We ran PET-OMAD-S (machine-learned potential) on monoclinic Au₄Cu₅Zn [C2/m] (remark: without LO-TO splitting) and found that its highest-frequency Γ mode without LO–TO splitting is 201 1/cm.